Ru₂VO₄F₂ (space group C2/m, no. 12); r²SCAN+U; ρ_calc: 5.94 g/cm3; decomposition energy ΔEd (compound minus competing phases): 180 meV atom⁻¹
Sr3Y2Si3 (space group P21/c); r²SCAN; ρ_calc: 3.55 g/cm3; decomposition energy ΔEd (compound minus competing phases): 33 meV atom⁻¹; cohesion energy: 4.05 eV per atom; total density of states (TDOS) at EF: 0.34 per eV per atom
CoNi₂P (space group C2, no. 5); r²SCAN+rVV10; ρ_calc: 8.17 g/cm3; decomposition energy ΔEd (compound minus competing phases): 40 meV atom⁻¹; cohesion energy: 4.97 eV per atom; total density of states (TDOS) at EF: 0.61 per eV per atom
Pd2SnBi2 (space group P21/m); r²SCAN+rVV10; ρ_calc: 10.95 g/cm3; decomposition energy ΔEd (compound minus competing phases): 26 meV atom⁻¹; cohesion energy: 3.81 eV per atom; total density of states (TDOS) at EF: 0.42 per eV per atom
GeIr₂O₅ (space group Pmc2₁, no. 26); r²SCAN; ρ_calc: 9.60 g/cm3; decomposition energy ΔEd (compound minus competing phases): 281 meV atom⁻¹; cohesion energy: 4.98 eV per atom; total density of states (TDOS) at EF: 0.27 per eV per atom
InZrSbO6 (space group P21); r²SCAN+rVV10; ρ_calc: 6.54 g/cm3; decomposition energy ΔEd (compound minus competing phases): 21 meV atom⁻¹; cohesion energy: 5.61 eV per atom
LaMg₃N₃ (space group Pc, no. 7); r²SCAN+rVV10; ρ_calc: 4.35 g/cm3; decomposition energy ΔEd (compound minus competing phases): 61 meV atom⁻¹; cohesion energy: 4.52 eV per atom
TiV₆CrRu₈ (space group Pm3̄m, no. 221); r²SCAN; ρ_calc: 9.28 g/cm3; decomposition energy ΔEd (compound minus competing phases): 41 meV atom⁻¹; cohesion energy: 5.73 eV per atom; total density of states (TDOS) at EF: 0.81 per eV per atom
Cu₃SnO₄ (space group P2₁/c, no. 14); r²SCAN+rVV10; ρ_calc: 6.71 g/cm3; decomposition energy ΔEd (compound minus competing phases): 128 meV atom⁻¹; cohesion energy: 4.41 eV per atom; total density of states (TDOS) at EF: 0.06 per eV per atom
In2SiO3 (space group Cmc21); r²SCAN; ρ_calc: 5.13 g/cm3; decomposition energy ΔEd (compound minus competing phases): 144 meV atom⁻¹; cohesion energy: 4.89 eV per atom
BiMoSbSe5 (space group P3); r²SCAN+rVV10; ρ_calc: 6.55 g/cm3; decomposition energy ΔEd (compound minus competing phases): 51 meV atom⁻¹; cohesion energy: 3.57 eV per atom
Sc₂SnSe₅ (space group C2/m, no. 12); r²SCAN+rVV10; ρ_calc: 4.92 g/cm3; decomposition energy ΔEd (compound minus competing phases): 56 meV atom⁻¹; cohesion energy: 4.52 eV per atom
MnCu₂ (space group Pmma, no. 51); r²SCAN; ρ_calc: 8.12 g/cm3; decomposition energy ΔEd (compound minus competing phases): 26 meV atom⁻¹; cohesion energy: 3.71 eV per atom; total density of states (TDOS) at EF: 0.30 per eV per atom
Mg₃In₂N₄ (space group Pna2₁, no. 33), no spin; r²SCAN; ρ_calc: 4.75 g/cm3; cohesion energy: 3.74 eV per atom
Ga₂HfTaN₅ (space group Pc, no. 7); r²SCAN; ρ_calc: 9.11 g/cm3; decomposition energy ΔEd (compound minus competing phases): 71 meV atom⁻¹; cohesion energy: 5.96 eV per atom
La₂FeNiSi₂ (space group Pccm, no. 49); r²SCAN; ρ_calc: 6.12 g/cm3; decomposition energy ΔEd (compound minus competing phases): 35 meV atom⁻¹; cohesion energy: 5.04 eV per atom; total density of states (TDOS) at EF: 0.64 per eV per atom
Sc₂S₃ (space group R3̄m, no. 166), no spin; r²SCAN+rVV10; ρ_calc: 2.90 g/cm3; cohesion energy: 5.67 eV per atom [measured: Sc2S3 (Fddd): density 2.91 g/cm³, cohesive energy 5.71 eV per atom (heats of formation)]
Lu₃CuO₅ (space group P2₁/m, no. 11); r²SCAN; ρ_calc: 8.61 g/cm3; decomposition energy ΔEd (compound minus competing phases): 105 meV atom⁻¹; cohesion energy: 6.65 eV per atom
MgCN₂ (space group I4̄2d, no. 122); r²SCAN+rVV10; ρ_calc: 1.98 g/cm3; decomposition energy ΔEd (compound minus competing phases): 113 meV atom⁻¹; cohesion energy: 5.46 eV per atom
Mn₅CP₂ (space group Pbam, no. 55), no spin; r²SCAN+rVV10; ρ_calc: 7.33 g/cm3; cohesion energy: 4.12 eV per atom; total density of states (TDOS) at EF: 0.762 per eV per atom
MnFe₃Rh₄O₁₂ (space group P6̄m2, no. 187); r²SCAN+U; ρ_calc: 6.39 g/cm3; decomposition energy ΔEd (compound minus competing phases): 53 meV atom⁻¹
CsMn₂SbBr₂ (space group P222, no. 16); r²SCAN; ρ_calc: 4.31 g/cm3; decomposition energy ΔEd (compound minus competing phases): 79 meV atom⁻¹; cohesion energy: 3.08 eV per atom
NiPd₃Cu₄ (space group Im3̄m, no. 229); r²SCAN; ρ_calc: 10.25 g/cm3; decomposition energy ΔEd (compound minus competing phases): 71 meV atom⁻¹; cohesion energy: 4.10 eV per atom; total density of states (TDOS) at EF: 0.46 per eV per atom
CoSnO₄ (space group P2/m, no. 10); r²SCAN+U+rVV10; ρ_calc: 6.39 g/cm3; decomposition energy ΔEd (compound minus competing phases): 106 meV atom⁻¹